HfO2 (P42/nmc), +1.6% uniaxial strain along [110], other dimensions held by AK13 (remark: doubtful) -> hole effective mass (harmonic mean over directions) 1.697 m0
KBiHfTiO6 (F-43m, #216) by hybrid DFT (HSE06) (remark: doubtful) -> hole effective mass (harmonic mean over directions) 1.401 m0
Na2PtC6N6 (P-31m, #162), under biaxial strain of +1.5% in the (0001) plane, other dimensions fixed by hybrid DFT (HSE06) (remark: doubtful) -> hole effective mass (harmonic mean over directions) 3.926 m0
KClF6 (R-3m, #166), +0.8% isotropic strain within the (11-20) plane by DFT-PBEsol (remark: doubtful) -> hole effective mass (harmonic mean over directions) 4.599 m0
β-cristobalite silica (I-42d, #122), -1.2% isotropic strain within the (100) plane by DFT-PBEsol (remark: doubtful: two programs disagree under PBEsol) -> hole effective mass (harmonic mean over directions) 4.493 m0
Pb4CdS2Te3 (Cm, #8), P = 1 GPa by DFT-PBEsol (remark: doubtful: the gap is so narrow that the bands may be inverted) -> hole effective mass (harmonic mean over directions) 0.185 m0
LiAg2Cl3 (Cmcm, #63) by MN15-L -> hole effective mass (harmonic mean over directions) 0.759 m0, median of the optical transition energies 9.302 eV
K3VTe4 (I-43m, #217) by DFT (r2SCAN) -> hole effective mass (harmonic mean over directions) 0.650 m0, elastic stiffness constant C11 28.76 GPa, elastic stiffness constant C12 6.31 GPa, elastic stiffness constant C44 -2.01 GPa